Within r2SCAN on r2SCAN+rVV10 geometries, a surface Hf atom (bonded to 6 O, and to N of the adsorbate; 1.9 Å below the adsorbate-free surface's top heavy atom) beside intact adsorbed aniline on hydroxylated monoclinic HfO2(-111) surface (2.3 terminal OH/nm², 2.3 bridging OH/nm²) (surface coverage 0.76 nm⁻²) is found to have a Bader charge of Hf (ground state) of 2.63 e and a Bader charge of Hf (with the core hole, counting its charge) of 2.77 e.